First-principles data

## cyclo-[CH<sub>2</sub>CH<sub>2</sub>CH<sub>2</sub>CHCH] on Si-terminated Mo<sub>5</sub>Si<sub>3</sub>(110)
r2SCAN+rVV10//rev-vdW-DF2 results
remark: the same calculation in rev-vdW-DF2 missed its lab check on binding energies
Gibbs free energy change on adsorption (harmonic) at 200 °C and 10 Pa: -0.30 eV
Gibbs free energy change on adsorption (harmonic) at 300 °C and 10 Pa: -0.02 eV
Gibbs free energy change on adsorption (harmonic) at 400 °C and 10 Pa: 0.27 eV

## amorphous In-Ga-Zn oxide (In:Ga:Zn = 2:1:2), O atom (bonded to 2 In and 2 Zn at 1.94 to 2.26 Å) (the higher in coupling of 2 such), defect-free, quenched sample 1
HSE06 on r2SCAN geometries results
remark: such values missed their lab check; a learned potential made the glass
¹⁷O quadrupole coupling C_Q (eQV_zz/h): -2.18 MHz

## amorphous oxide of Ga and Zn in the atomic ratio 1:2, O atom (bonded to 1 Ga and 3 Zn; to 1 Ga and 2 Zn without the defect; 3.13 Å from the defect) at an O vacancy (charge 0; the missing O was bonded to 2 Ga and 2 Zn; nearest metals Ga at 1.6 Å, Ga at 1.7 Å, Zn at 2.6 Å, Zn at 2.8 Å and Zn at 3.3 Å)
LAK on r2SCAN geometries results
remark: such values missed their lab check; a learned potential made the glass; includes a lasting rearrangement of the glass
¹⁷O quadrupole coupling C_Q (eQV_zz/h): -1.87 MHz

## bare Cu(111), reaction HfCp(NMe2)3 → Hf(C5H5)(NMe2)2* + NMe2* (HfCp(NMe2)3 = (cyclopentadienyl)tris(dimethylamido)hafnium) at a full inhibitor layer of HCOOH (bound by HCOOH → CHO2* + ½ H2; 6.7 per nm²), less one molecule per cell,, 1.48 nm² cell
r2SCAN+rVV10 results
remark: the inhibitors move aside, over an unknown barrier
Bader net atomic charge of the reacting Hf at the saddle point: 2.44 e
Bader net atomic charge of the reacting N at the saddle point: -1.12 e

## amorphous SiO<sub>2</sub> surface with 1.4 free OH/nm², etch step (*O)2SiF2 + HF(g) + HF(g) → (*O)SiF3 + *OH + HF(g) (HF breaking the Si-O back bond, with a second HF as the proton's relay; once the site has reacted with 1 HF), at the Si that starts bonded to F at 1.58, F at 1.58, O at 1.59 and O at 1.60 Å, whose 1.60 Å bond breaks, 1.45 nm² cell
HSE06-D3(BJ)//r2SCAN+rVV10 with a ωB97M-V cluster correction results
remark: not checked against measurements; one patch of a glass that a learned potential made; one site of one small amorphous model; the surface is metastable, as it has a lower form
E(separated products) − E(separated reactants): -0.37 eV
reaction energy ΔE<sub>r</sub> (free reactants to adsorbed products, desorption excluded): -0.82 eV

## interstitial F in amorphous InGaZnO4, at a site where it rests at charge -1 as a fluoride ion, with F bonded to Zn at 1.96 Å, Ga at 2.00 Å, Fermi level at the conduction band minimum, against ½F2
HSE06 (relaxed in HSE06) results
remark: a learned potential made the glass; not checked against measurements; one site in one model
formation energy in charge state -1: -3.34 eV

## dissociative ionization of gaseous Ru(CO)(N<sub>2</sub>) by electron impact to give Ru(N<sub>2</sub>) + CO⁺ + 2 e⁻
CCSD(T)//ωB97X-D3(BJ) results
remark: not checked against measurements
E<sub>th</sub> (thermochemical, 0 K): 16.27 eV

## aqueous Si(OH)2F-OSiH3, before any attack on the bond shown by the dash
B3LYP-D4/C-PCM results
Si(central)–O(leaving) bond length: 1.601 Å

## amorphous In-Ga-Zn oxide (In:Ga:Zn = 3:1:2), O atom (of those within 4 Å) whose 1s level changes most at interstitial H (charge -1)
LAK ΔSCF on r2SCAN geometries results
remark: not checked against measurements; a learned potential made the glass; without the cell's charged background, about 0.2 eV higher per unit of positive charge; some sites aren't minima in HSE06; some sites include a lasting rearrangement of the glass; most sites probably have a lower form
O 1s core-level shift (CLS) averaged over 22 sites and referenced to the mean O binding energy in the defect-free film: -0.27 eV
O 1s core-level binding energy shift relative to the O average in the defect-free film (minimum over 22 sites): -0.85 eV
highest O 1s core-level shift among 22 sites, relative to the mean O 1s binding energy of the defect-free film: 0.15 eV
mean O 1s binding-energy shift of the 7 sites coordinated by 2 In and 1 Ga, referenced to the mean for O in the defect-free film: -0.15 eV
mean O 1s binding-energy shift of the 4 sites coordinated by 2 In and 1 Zn, referenced to the mean for O in the defect-free film: -0.55 eV

## gaseous TaFCl, name: chlorofluorotantalum
r2SCAN-D4//ωB97X-D3(BJ) results
remark: the doublet is spin-contaminated, so the true gap may differ much; a ground state's spin is unsure
electronic energy of the doublet relative to the quartet: 0.16 eV

## BN (F-43m), W on B's site
G₀W₀@r2SCAN + r2SCAN relaxation energies results
remark: spin-orbit coupling matters here, and is left out; less sure for a partly filled d or f shell; a charge may not be stable; an unsure finite-size correction; the host's gap may be too narrow; not converged with the cell's size; not checked against measurements
(+3/+2) thermodynamic transition level above the valence band edge: 0.37 eV

## helium–magnesium neutral-atom pair in isolation, lowest electronic state found, relative to the separate atoms
scalar-relativistic CCSD(T) results
remark: not checked against measurements
V(r = 3.25 Å): 0.044 eV

## the gas-phase ion-pair formation e⁻ + SbI3 → SbI2⁺ + I⁻ + e⁻
ωB97M-V//ωB97X-D3(BJ) results
remark: not checked against measurements
E<sub>th</sub> (thermochemical, 0 K): 6.89 eV

## breakup of surface-bound SiH<sub>3</sub>I into surface-bound SiH<sub>3</sub> and I fragments on (021)-oriented, Si-terminated C49 TiSi<sub>2</sub> (crystal axes chosen so that a < c < b)
harmonic transition-state theory on r2SCAN+rVV10//rev-vdW-DF2 results
remark: the same calculation in rev-vdW-DF2 missed its lab check on barriers; it probably has a faster way to split; the saddle is mainly another motion than the bond's breaking; further bonds break past the saddle
log10 of the rate constant of the forward reaction in s⁻¹ at 200 °C: 12.4
log10 of the rate constant of the forward reaction in s⁻¹ at 300 °C: 12.3
log10 of the rate constant of the forward reaction in s⁻¹ at 400 °C: 12.3
log10 of the reverse rate constant in s⁻¹ at 300 °C, per site at unit coverages: -2.8
log10 of the reaction probability per gas-surface collision at 300 °C: -1.1

## Nb7P4 (C2/m)
optB88-vdW//rev-vdW-DF2 results
remark: not checked against measurements
free energy of formation from the elements (solid Nb + black phosphorus) at 200 °C, harmonic approximation: -0.821 eV per atom
free energy of formation from the elements (solid Nb + black phosphorus) at 300 °C, harmonic approximation: -0.815 eV per atom
free energy of formation from the elements (solid Nb + black phosphorus) at 400 °C, harmonic approximation: -0.809 eV per atom

## Si, In–vacancy pair (VSi–InSi), charge -1, spin 1, about D3d symmetry, nucleus: Si with 3 Si at 2.35 to 2.39 Å and 1 In at 2.83 Å, with the most spin, mean of 6 alike
HSE06 results
remark: the isotropic part lacks core polarization
²⁹Si A-tensor principal component of least magnitude: -85.0 MHz
median-magnitude eigenvalue of A(²⁹Si): -85.2 MHz
²⁹Si HF tensor principal value A<sub>ii</sub> (largest in magnitude): -119 MHz